Q: What does DFT (PBEsol) give for Al<sub>2</sub>PAs in No. 26 (remark: without LO-TO splitting)?
A: The highest Γ-point phonon frequency is 422 cm⁻¹.

Task: estimate the rev-vdW-DF2 result for HfMoS<sub>3</sub>Te in No. 156 (+1.6% biaxial strain parallel to (0001)) (remark: without LO-TO splitting).
Answer: highest Γ-point phonon frequency 379 cm⁻¹

Q: What does SevenNet-l3i5 (machine-learned potential) give for Cs<sub>2</sub>KPdCl<sub>5</sub>F in No. 8 (with the lattice vectors of Rb<sub>2</sub>KPdCl<sub>5</sub>F) (remark: without LO-TO splitting)?
A: The highest Γ-point phonon frequency is 432 cm⁻¹.

Q: What does r2SCAN meta-GGA give for BaCu3O4 in Cmmm (remark: without LO-TO splitting)?
A: The highest Γ-point phonon frequency is 593 cm⁻¹.